With DFT-r2SCAN, we obtain for La₂Rh₄NiPtB₂ (space group I4/mmm, no. 139) a density of states within about 0.4 eV of the Fermi energy of 0.205 states/eV per atom, a highest zone-center phonon frequency of the computed cell of 608.4 cm-1 and a ΔE_mix vs. P4/mmm LaRh₂PtB and P4/mmm LaRh₂NiB of -1.709 meV per atom.

With DFT-r2SCAN, we obtain for Mg2Cd3Se2Te3 (space group Imm2) a ΔHf of -0.8 eV/atom.

Calculations on LaFeCo₂ (space group R-3m, no. 166) with DFT-r2SCAN (remark: without LO-TO splitting) yield a top zone-centre optical mode of 283 cm-1.

Calculations on RbAgAlF₆ (space group C2, no. 5) (in the RbAgGaF₆ lattice) with DFT (LDA) yield a theoretical bandgap energy of 0.0 eV.

Calculations on Sr₂Hf₂ZrO₈ (space group C2/m, no. 12) with MACE-MPA-0 (machine-learned potential) yield a shear modulus (VRH average) of 41.94 GPa, a Hill-averaged Young's modulus of 110.8 GPa, a highest zone-center phonon frequency of the computed cell of 604.9 cm-1, a ΔE_mix vs. C2/m Sr₂Hf₃O₈ and C2/m Sr₂Zr₃O₈ of 1.485 meV per atom, a Poisson's ratio from the Hill-averaged bulk and shear moduli of 0.321 and a longitudinal acoustic velocity (polycrystalline average) of 5.087 km/s.

Calculations on ordered Ag₂CdSiSe₃.₅S₀.₅ (space group Pm, no. 6) with DFT-HSE06 yield a highest zone-center phonon frequency of the computed cell of 486.2 cm-1 and a ΔE_mix vs. Pmn21 Ag₂CdSiS₄ and Pmn21 Ag₂CdSiSe₄ of -0.908 meV per atom.

Calculations on BiSeBr (space group P2₁/m, no. 11) with HSE06+D3 yield a mass density of 6.109 g cm⁻³, a mean nearest-neighbor separation of 2.889 Å, a lattice parameter along the a axis of 7.045 Å, a b of 4.142 Å, a cell parameter along the c axis of 7.325 Å and a lattice angle β of the conventional cell of 110.7 °. Experimentally, BiSeBr (Pnma) has a density of 6.94 g/cm³ (298 K, X-ray).

With rVV10, we obtain for YSc₃S₆ (space group Cm, no. 8) an average volume per atom of 23 Å^3/atom.

Calculations on Rb₂AuF (space group R-3m, no. 166) with DFT-HSE06 yield a ΔHf of -1.4 eV/atom.

With DFT-PBEsol, we obtain for ordered KNa₀.₅Li₀.₅ZnSe₂ (space group C222, no. 21) a B0 of 26 GPa.

With DFT-HSE06, we obtain for InBiTa2O8 (space group P-1) (+0.8% biaxial strain in the (001) plane) a theoretical minimum vertical band gap of 4.452 eV, an E_strain of 1.266 meV per atom and an avg. in-plane stress (+ = tension) of 1.937 GPa.

With DFT-PBEsol, we obtain for ordered Hf₀.₅Zr₀.₅SSe (space group C2/m, no. 12) (remark: doubtful: it includes the strain energy of another functional's geometry) a ΔHf of -1.5 eV/atom.

With DFT-PBEsol, we obtain for Y₂Pt₃PdGa₂ (space group P3m1, no. 156) a B0 of 139 GPa.

With HISS, we obtain for BaIrNiCu (space group R3m, no. 160) (biaxially strained by +1.6% in the (0001) plane) a density of states within about 0.2 eV of the Fermi energy of 0.257 states/eV per atom, an average band velocity magnitude at EF of 5.959 10⁵ m/s, an E_strain of 9.617 meV per atom and an avg. in-plane stress (+ = tension) of 4.529 GPa.

Calculations on NaAuTe (space group P63mc) with DFT-PBEsol yield a lattice parameter along the a axis of 4.629 Å, a cell parameter along the c axis of 8.381 Å, a mass density of 7.423 g cm⁻³ and a mean nearest-neighbor separation of 2.892 Å.

With DFT-r2SCAN, we obtain for ordered Cs₀.₂₅Rb₀.₂₅K₀.₅I (space group P2/m, no. 10) (pressure: 4 GPa) a longest Cs bond length in the first coordination shell of 3.571 Å and a relative change in volume ΔV/V0 of -19.11 %.

With SG4, we obtain for KGeBi (space group R3m) a frequency of the lowest Γ-point optical mode (negative values denote imaginary frequencies) of 79.18 cm-1.

With DFT-HSE06, we obtain for PbLaO₂F (space group P2₁/m, no. 11) a theoretical bandgap energy of 3.6 eV.

With DFT-PBEsol, we obtain for Y2Cu2Sn (space group Cmmm) a density of states within about 0.2 eV of the Fermi energy of 0.711 states/eV per atom, a shear modulus (VRH average) of 37.37 GPa, a Hill-averaged Young's modulus of 97.29 GPa, a ħω_p (directional average) of 4.123 eV, a direction-averaged ρλ of 13.27 10⁻¹⁶ Ω m² and a Poisson's ratio from the Hill-averaged bulk and shear moduli of 0.302.

With DFT-r2SCAN, we obtain for Ir₃In₂Al (space group P4/mmm, no. 123) (biaxially strained by +1.2% in the (001) plane) an average volume per atom of 16 Å^3/atom.

Calculations on GdCuMnGe₂ (space group I-4m2, no. 119) with DFT-HSE06 (remark: without LO-TO splitting) yield a top zone-centre optical mode of 254 cm-1.

With MACE-MPA-0 (machine-learned potential), we obtain for Rh₂CuAl (space group P4/mmm, no. 123) (remark: without LO-TO splitting) a top zone-centre optical mode of 282 cm-1.

With AM05, we obtain for K₂PdS₃ (space group C2/m, no. 12) (remark: doubtful) a harmonic average of the effective mass of holes over crystal directions of 1.396 mₑ.

Calculations on Ca₂IrCuN₂ (space group Pmmm, no. 47) with PET-OMat-S (machine-learned potential) yield a ΔHf of -0.6 eV/atom.

Calculations on Ca₂PdAuP₂ (space group P-6m2, no. 187) with DFT-r2SCAN yield a room-temperature resistivity of 16 μΩ-cm.

Calculations on Ca₂In₂S₅ (space group P-3m1, no. 164) (biaxially strained by -0.8% in the (0001) plane) with PET-MAD-S 1.6+D3(BJ) (machine-learned potential) yield an average volume per atom of 25 Å^3/atom.

With DFT-PBEsol, we obtain for ordered Ga₀.₂Al₀.₈P (space group I-4, no. 82) a harmonic average of the effective mass of holes over crystal directions of 0.318 mₑ, a shear modulus (VRH average) of 47.05 GPa, a Hill-averaged Young's modulus of 119.5 GPa, an elastic modulus C11 of 139.6 GPa and an elastic modulus C12 of 54.86 GPa.

Calculations on ordered Sn₀.₂₅Ge₀.₅Si₀.₂₅O₂ (space group Cmmm, no. 65) with DFT-PBEsol yield a frequency of the lowest Γ-point optical mode (negative values denote imaginary frequencies) of 147.6 cm-1, a mean electronic dielectric constant ε∞ of 4.296, a κl,avg (300 K) of 21.12 W/m·K, an isotropic average of the lattice thermal conductivity tensor at room temperature in the absence of isotopic disorder of 21.86 W/m·K and a static refractive index n(0) averaged over directions of 2.073.

With DFT-HSE06, we obtain for Ti₂Ta₂Mo (space group P-1, no. 2) an average volume per atom of 17 Å^3/atom.

With DFT-HSE06, we obtain for ZrRh3 (space group R-3m) a theoretical bandgap energy of 0.0 eV.

With HISS, we obtain for Sc3Ti3Ru2Al4 (space group I4/mmm) an average volume per atom of 16 Å^3/atom.

With DFT-r2SCAN, we obtain for Sc₂AgIn (space group P4/mmm, no. 123) (pressure: 1 GPa) a theoretical bandgap energy of 0.0 eV.